First-principles data

otherwise clean (001) surface of GaAs in the β2(2×4) structure, reaction H* → H(g) (desorption of a radical) at a surface As atom, a neighbouring As bears nothing, the dimer is a top one, 2.55 nm² cell / r2SCAN+rVV10 / length of the As-H bond before it breaks: 1.51 Å